First-principles data

Compound  Space group  Functional  Result
PaS₃  P2₁/m, no. 11  r2SCAN+rVV10  calculated direct gap Eg^dir 1.18 eV; calculated electronic band gap Eg with SOC included 1.05 eV
cubic CsSnI₃  -  DFT-HSE06  calculated direct gap Eg^dir 0.49 eV; calculated electronic band gap Eg with SOC included 0.06 eV; calculated direct band gap with SOC 0.06 eV
AgPdIrF₆  P4₂nm, no. 102  DFT-r2SCAN  calculated direct gap Eg^dir 0.48 eV; calculated electronic band gap Eg with SOC included 0.26 eV
CsPdHCl₆  P1̄, no. 2  r2SCAN+rVV10  calculated direct gap Eg^dir 1.31 eV
Bi3ScS6  P21/m  DFT-HSE06  calculated direct gap Eg^dir 1.77 eV; calculated electronic band gap Eg with SOC included 1.07 eV; calculated direct band gap with SOC 1.29 eV
Cs₂Ca(CO₃)₂  R3̄m, no. 166  DFT-HSE06  calculated direct gap Eg^dir 6.24 eV; calculated electronic band gap Eg with SOC included 6.24 eV
HgTiTeO₆  P3̄1c, no. 163  DFT-HSE06  calculated direct gap Eg^dir 3.25 eV; calculated electronic band gap Eg with SOC included 2.92 eV; calculated direct band gap with SOC 3.18 eV
ScAlF6  Fm-3m  DFT-HSE06  calculated direct gap Eg^dir 9.22 eV; calculated electronic band gap Eg with SOC included 9.20 eV
CaV₂(PO₄)₂  C2/c, no. 15  r2SCAN+U  calculated direct gap Eg^dir 2.27 eV
K4N2Br3  C2/c  DFT-HSE06  calculated direct gap Eg^dir 2.00 eV
C₅H₁₂ClNO₂  P2₁, no. 4  DFT-HSE06  calculated direct gap Eg^dir 6.65 eV; calculated electronic band gap Eg with SOC included 6.64 eV
TlCdF₃  R3c, no. 161  DFT-HSE06  calculated direct gap Eg^dir 5.15 eV; calculated electronic band gap Eg with SOC included 5.01 eV; calculated direct band gap with SOC 5.01 eV
CsPtIO₆  P312, no. 149  DFT-HSE06  calculated direct gap Eg^dir 3.82 eV; calculated electronic band gap Eg with SOC included 3.59 eV; calculated direct band gap with SOC 3.59 eV
Ba₂CaPtO₆  Fm3̄m, no. 225  DFT-HSE06  calculated direct gap Eg^dir 0.85 eV
Pb5Cu2(CO3)(SO4)3(OH)6  Pmn21  DFT-HSE06  calculated direct gap Eg^dir 4.38 eV; calculated electronic band gap Eg with SOC included 4.29 eV
Cs₂TiS₃  Cmcm, no. 63  DFT-HSE06  calculated direct gap Eg^dir 2.23 eV; calculated electronic band gap Eg with SOC included 2.23 eV
Rb₃ZnH₅  I4/mcm, no. 140  GW (G₀W₀@r2SCAN)  calculated direct gap Eg^dir 5.97 eV; Z(VBM) 0.78; QP renormalization factor Z_CBM 0.84; calculated electronic band gap Eg with SOC included 5.90 eV; calculated direct band gap with SOC 5.98 eV
CaMgOS  Pca21  DFT-HSE06  calculated direct gap Eg^dir 4.15 eV; calculated electronic band gap Eg with SOC included 4.10 eV
CaAgGaF₆  P3̄1c, no. 163  DFT-HSE06  calculated direct gap Eg^dir 4.62 eV; calculated electronic band gap Eg with SOC included 4.53 eV
K₆PdAs₂  R3̄m, no. 166  DFT-HSE06  calculated direct gap Eg^dir 0.51 eV; calculated electronic band gap Eg with SOC included 0.43 eV; calculated direct band gap with SOC 0.43 eV
Tl₂U₃O₈(IO₃)₄  P1̄, no. 2  DFT-r2SCAN  calculated direct gap Eg^dir 2.17 eV; calculated electronic band gap Eg with SOC included 1.77 eV
TlMnNpS₄  P2₁/m, no. 11  DFT-HSE06  calculated direct gap Eg^dir 0.41 eV
Na₂CeSbS₄  P2/m, no. 10  DFT-HSE06  calculated direct gap Eg^dir 2.13 eV
MgNb₂Co₃Bi₃  Cc, no. 9  DFT-HSE06  calculated direct gap Eg^dir 1.39 eV; calculated electronic band gap Eg with SOC included 1.33 eV; calculated direct band gap with SOC 1.33 eV